PBEsol gives a (001) surface slab of TiPt4 (about 14 Å thick (on the ordered crystal's own axes)) an electronic density of states near the Fermi level (within about 0.2 eV) of 0.892 states/eV per atom. r2SCAN gives Y3NiIn5 (10-10) (space group P-62m) (12.8 Å film) an electronic density of states near the Fermi level (within about 0.2 eV) of 0.492 states/eV per atom. PBEsol+SOC predicts that the (110) surface of TiTa2 (space group I4/mmm) (11.6 Å film) has an electronic density of states near the Fermi level (within about 0.2 eV) of 1.629 states/eV per atom. HISS predicts that the (10-10) surface of Sc3RhIn3Sn2 (space group P-62m) (12.7 Å film) has an electronic density of states near the Fermi level (within about 0.2 eV) of 0.336 states/eV per atom. HSE06 gives Hf2As (space group P-62m) an electronic density of states near the Fermi level (within about 0.2 eV) of 0.556 states/eV per atom. optPBE-vdW predicts that MnAu2Ga (space group Fm-3m) has an electronic density of states near the Fermi level (within about 0.2 eV) of 0.407 states/eV per atom, a mean magnitude of the group velocity on the Fermi surface of 7.742 10⁵ m/s, a spin polarization P close to the Fermi level of -20.11 % and a maximum atom-resolved spin moment of 3.713 μ_B. LDA (VWN) gives the (001) surface of PdAu2Al6 (space group Immm) (19.0 Å film) an electronic density of states near the Fermi level (within about 0.2 eV) of 0.414 states/eV per atom. optB86b-vdW predicts that a free-standing 2D crystal of Zr2SSeTe2 (space group Pm) (4 layers) has an electronic density of states near the Fermi level (within about 0.2 eV) of 0.189 states/eV per atom. optPBE-vdW gives Mn5FeCo4 (space group P4/mmm) an electronic density of states near the Fermi level (within about 0.2 eV) of 0.924 states/eV per atom, a spin polarization P close to the Fermi level of 80.17 % and a maximum atom-resolved spin moment of 2.816 μ_B. mBEEF predicts that a (100) surface slab of YNi2Zn4 (about 10 Å thick (on the ordered crystal's own axes), with Hg for the outermost Zn) (remark: doubtful) has an electronic density of states near the Fermi level (within about 0.2 eV) of 0.609 states/eV per atom. LDA predicts that BaNiRuGe2 (100) (space group I-4m2) (8.1 Å film) has an electronic density of states near the Fermi level (within about 0.2 eV) of 0.591 states/eV per atom. HSE06 gives the (110) surface of MoIr5 (space group C2/m) (10.4 Å film) an electronic density of states near the Fermi level (within about 0.2 eV) of 0.722 states/eV per atom. r2SCAN predicts that TaAlSi (0001) (space group P3_212) (9.0 Å film) has an electronic density of states near the Fermi level (within about 0.2 eV) of 0.562 states/eV per atom. PBEsol predicts that Zr5Rh4Cu (110) (space group P4/mmm) (7.0 Å film) has an electronic density of states near the Fermi level (within about 0.2 eV) of 0.747 states/eV per atom. r2SCAN predicts that Ti2NbCN2 (110) (space group I4mm) (10.7 Å film) has an electronic density of states near the Fermi level (within about 0.2 eV) of 0.360 states/eV per atom. r2SCAN gives Hf3Ti2In (010) (space group Cmmm) (13.2 Å film) an electronic density of states near the Fermi level (within about 0.2 eV) of 1.519 states/eV per atom.